Computed values

InGaO<sub>3</sub> (space group R32) | GGA-PBE | mean electronic relative permittivity: 4.925 | long-wavelength refractive index (mean over directions): 2.219
Na<sub>2</sub>LiSn (space group P6<sub>3</sub>/mmc) | GGA-PBE | volume: 27.5 Å³/atom
HgTe (space group F-43m), (110) surface, 11.8 Å film | HSEsol | electron affinity: 4.57 eV [experimental value: HgTe (F-43m): electron affinity 5.5 eV]
α-germanium telluride(11-20) (space group R3m), 8.3 Å thick film | HSE06@PBE | computed smallest direct gap: 1.041 eV
Ba<sub>2</sub>AlTaO<sub>6</sub> (barium aluminum tantalate) (space group P4/mmm), neutral Ta monovacancy, cell size N<sub>atoms</sub> = 40 | GGA-PBE | mean outward shift of the defect site's first shell of neighbours: 0.231 Å | largest shift of a host atom: 0.487 Å
Na<sub>2</sub>PbO<sub>2</sub> (sodium plumbite) (space group P2<sub>1</sub>2<sub>1</sub>2<sub>1</sub>), (010) surface plane, 6.8 Å thick film | GGA-PBEsol | electron affinity: 2.28 eV
B20 manganese monosilicide | GGA-PBEsol | magnetic moment: 0.45 μB/atom [experimental value: saturation moment per atom 0.2 μB (magnetization measurement)]
CeRhAs(010) (space group Pnma), 4.3 Å thick film | PET-OMat-S+D3(BJ) (machine-learned potential) | surface energy: 1.44 J/m2
YCI, Br substituting for I in a sheet, 1 in 8 | revPBE (remark: doubtful: it includes the strain energy of another functional's geometry) | substitution energy: -0.64 eV
ordered Mg<sub>0.5</sub>Cd<sub>0.5</sub>Te (space group P3m1), substitutional Bi on the Te site (next to 3 Cd and 1 Mg), 1 in every 18 substituted | HSEsol (remark: doubtful: the step to a band edge, which was taken from another method's bands, may not hold here) | computed gap between filled and empty levels: 0.292 eV
YScAlN<sub>3</sub>(11-20) (space group P3m1), 4.7 Å thick film | GGA-PBEsol (remark: doubtful: it includes the strain energy of another functional's geometry) | surface energy: 2.59 J/m2
Sb<sub>2</sub>Se<sub>2</sub>Te, substitutional Si on the Sb site (next to 6 Se) in a sheet, 7.14% Si-doped, at an in-plane biaxial strain of -1.6% | HSE06 (remark: doubtful: differences from other cells or methods may come from unequal k-meshes, smearings or other settings) | computed widest gap near the Fermi level: 0.379 eV | computed gap between filled and empty levels: 0.379 eV | net spin moment of the cell: 1 μB | largest spin moment on one atom: 0.168 μB